First-principles data

| Compound | Symmetry | Case | Theory | Calculated VBM–CBM gap [eV] |
|---|---|---|---|---|
| Sn2Cd2S3Te | P4mm, No. 99 | fixed Pb2Cd2S3Te cell | r2SCAN | 0.0 |